* tetragonal BVO4 (I-4): DFT (PBEsol) (remark: without LO-TO splitting) highest phonon wavenumber at q = 0 (without LO–TO splitting) 1081 cm^-1